First-principles data

According to DFT-PBEsol, Ba2Sr2Se3Te (I4/mmm) has a single-crystal elastic constant C33 of 98.12 GPa, a single-crystal elastic constant C44 of 16.19 GPa, a highest Γ-point phonon frequency of the simulation cell of 151.2 cm-1, an E_mix (ref. Ba4Se3Te and Sr4Se3Te, both I4/mmm) of 36.47 meV/atom, a VRH Poisson's ratio of 0.253 and a longitudinal sound velocity vl (polycrystalline) of 3.809 km s⁻¹.
According to DFT-PBEsol, Ge substituting for Al (site 2 of 3) in TiCu6Al6 (C2/m) (1 in 12) has a ΔE_sub of 0.54 eV.